formula, symmetry, theory, cell volume per atom [Å³ per atom]
HfO6Pt2, #31, r²SCAN, 11.3